Calculated properties

Task: estimate the HSE result for Co2Pt2Ni3 intermetallic (C2/m, no. 12) (under uniaxial strain of +2.4% in the [010] direction) (remark: doubtful: it relaxed to a cell whose proportions differ from the given one's by over 8%).
Answer: density of states within about 0.2 eV of the Fermi level 0.269 states/eV per atom, spin polarisation near the Fermi level -16.53 %, largest spin moment on one atom 2.372 μB, energy relative to the unstrained cell 2.920 meV/atom and uniaxial stress, positive in tension 3.397 GPa

Task: estimate the r²SCAN result for V4Al (Fmmm).
Answer: density of states within about 0.2 eV of the Fermi level 1.322 states/eV per atom

Task: estimate the HSE12s result for nickel tin arsenide (Ni5SnAs2) (Immm, no. 71).
Answer: density of states within about 0.2 eV of the Fermi level 0.369 states/eV per atom

Task: estimate the GGA-PBEsol result for FeNi5 intermetallic (Pmmm, no. 47).
Answer: density of states within about 0.2 eV of the Fermi level 1.149 states/eV per atom, spin polarisation near the Fermi level -70.41 % and largest spin moment on one atom 2.637 μB